First-principles data

PbGeGa2F10 (C2) by SevenNet-0 (machine-learned potential) (remark: doubtful: the cell and its end members may not have kept one structure) => energy of mixing from PbGaF5 and GeGaF5 in the C2/c structure 11.71 meV/atom